[DFT-HSE06] wurtzite ZnO (P63mc), Si on O's site (remark: an unsure finite-size correction; the host's gap may be too narrow): transition level above valence band (+6/+4) = 0.50 eV, transition level below conduction band (+6/+4) = 2.04 eV
[DFT-PBEsol] wurtzite BeO, P replacing Be (P_Be), charge state +1 (remark: from a small supercell, whose images affect the defect strongly; rough, as an atom is too loosely held to be harmonic): stretching force constant between P and O (the nearest O) = 12.1 eV/Å², stretching force constant between P and O (the 2nd to 3rd nearest O) = 14.3 eV/Å², stretching force constant between P and O (the 4th nearest O) = 1.0 eV/Å²
[HSE06-D3(BJ)//r2SCAN+rVV10] H-terminated Ge(110) except at the reaction site, reaction C2H4(g) → C2H4* (addition to dangling bonds; one C atom bonds to each site) at two top atoms that face each other across a trough (bare Ge and bare Ge), A = 1.36 nm² per surface cell (remark: not checked against measurements): adsorption energy before reaction (negative if bound) = -0.63 eV, reaction energy (from the separated reactants to the product) = -2.30 eV
[DFT-HSE06] 4H-SiC, Ru in an interstitial position (Ru_i), 4H polytype, charge +1, spin 1/2, about Cs symmetry, nucleus: Si with 4 C at 1.78 to 2.01 Å and 1 Ru at 2.17 Å, 2.17 Å from the atom with the most spin, mean of 2 alike (remark: the isotropic part lacks core polarization): isotropic ²⁹Si hyperfine coupling a = -0.87 MHz, axial ²⁹Si hyperfine coupling b (A∥ = a + 2b) = -6.44 MHz
[DFT-r2SCAN] WSi2 (tungsten silicide) (I4/mmm), Fe replacing W (Fe_W) (remark: not checked against measurements; may not be converged with the cell's size): solution energy (against bulk Fe and bulk W) = 1.29 eV
[DFT-PBEsol] perovskite BaZrO3 with 2 La for Ba and 1 Ba vacancy in 8 formula units, lowest arrangement found, stress-free, space group Pm, pseudocubic axes a ≤ b ≤ c (remark: not checked against measurements; includes local shifts around the defects): mean polar displacement of Zr along a = 0.026 Å, mean polar displacement of Zr along b = 0.000 Å, mean polar displacement of Zr along c = 0.028 Å
[r2SCAN on PBEsol geometries] Nb (Im-3m), Pt on Nb's site at the 1/2⟨111⟩ screw dislocation, Burgers vector 1/2⟨111⟩, line along ⟨111⟩, one defect per 8.5 Å of line (remark: this method missed its lab check in other metals; only the best place tried, as it's hardly bound or is repelled): binding energy to the dislocation (positive if they attract) = -0.08 eV
[rev-vdW-DF2//r2SCAN+rVV10] α-cristobalite SiO2(101) with a single-silanol surface concentration of 4.9 × 10¹⁴ cm⁻², reaction Zn-O-H* + Ti(OMe)4 → Zn-O-Ti(OMe)3* + MeOH (next cycle's ligand exchange; following O-H* + ZnMe2 → O-ZnMe* + CH4 and then O-ZnMe* + H2O → O-Zn(OH)* + CH4; the grafted Zn is bonded to one O and one OH of the surface), in-plane supercell area of 1.63 nm² (remark: r2SCAN+rVV10 missed its lab check on barriers): activation barrier (from the adsorbed state) = 0.75 eV, transition-state energy (relative to the separated reactants) = -0.78 eV, reverse barrier (from the adsorbed products) = 0.45 eV, overall barrier (largest rise from any state to a later one, desorption included) = 1.07 eV
[DFT-PBEsol] Ruddlesden-Popper Ba5Ti4O13, stress-free, space group Fmm2, the ideal Ruddlesden-Popper cell's axes a ≤ b (remark: not checked against measurements): mean bond angle at the anions that join octahedra = 174.0 degrees, largest deviation of a cell angle from 90° = 0.1 degrees
[harmonic transition-state theory on r2SCAN+rVV10//rev-vdW-DF2] elementary step Si3H8* → SiH3SiHSiH3* + H* on CoSi2(111) (Si termination) with N,N'-diisopropylacetamidinate pre-adsorbed at 1.3 per nm², 1.49 nm² cell, iPr-amd: N,N'-diisopropylacetamidinate (remark: the same calculation in rev-vdW-DF2 missed its lab check on clean surfaces' barriers): log10 of the forward rate constant in s⁻¹ (200 °C) = 6.8, log10 of the forward rate constant in s⁻¹ (300 °C) = 7.6, log10 of the forward rate constant in s⁻¹ (400 °C) = 8.2, log10 of the reaction probability per collision from the gas (300 °C, if the layer doesn't block it) = -5.9
[ωB97M-V//ωB97X-D3(BJ)] gas-phase silylation NiCp(NO) + SiH4 → Ni(SiH3)(NO) + CpH (remark: spin-contaminated): Eckart tunneling factor at the highest transition state (100 °C) = 1, Eckart tunneling factor at the highest transition state (200 °C) = 1, Eckart tunneling factor at the highest transition state (300 °C) = 1, Eckart tunneling factor at the highest transition state (400 °C) = 1
[r2SCAN+rVV10] clean Ir(111), loss peak (mostly the antisymmetric C-H stretch of CH3 bonded to Si) in the infrared difference spectrum (after less before, reacting groups only, field normal to the surface, 20 cm-1 line width) of the step SiMe3* → SiMe2* + Me* (earlier: SiMe3(NMe2) dissociates at its bond to NMe2), in-plane cell area of 1.0 nm² (remark: such values missed their lab check in r2SCAN+rVV10; the product may have lower forms): harmonic wavenumber = 3070 cm-1